* Si: silicon with 2 B and 1 N added, and 2 Si removed, in charge state −1, structure cfec21: PBEsol energy from the start 0.08 eV